Na2 Se5 (C2/m, #12) (+0.75% shear strain between [001] and [010]) was studied in DFT-HSE06, where its theoretical band gap equals 1.1 eV.
Within DFT-PBEsol, ordered Mg$_{0.5}$Hg$_{0.5}$S$_{0.75}$Te$_{0.25}$ (R3m, #160) is found to have a volume of 26 Å³/atom.